Task: estimate the r2SCAN+rVV10 result for the reaction O-Ga(NMe2)2* + H → O-Ga(NMe2)(NMeCH2)* + H2 (hydrogen abstraction by a radical; following O-H* + Ga(NMe2)3 → O-Ga(NMe2)2* + HNMe2; the grafted Ga is bonded to one O and one OH of the surface) on silanol-terminated SiO2(101) in the α-cristobalite structure, α_OH = 4.9 OH/nm² (single silanols only) (slab model with a 1.63 nm² lateral cell).
Answer: H-H distance at the transition state (a bond that the reaction forms) 1.11 Å, C-H distance at the transition state (a bond that the reaction breaks) 1.23 Å and lower bound on the transition state's imaginary frequency 728 cm-1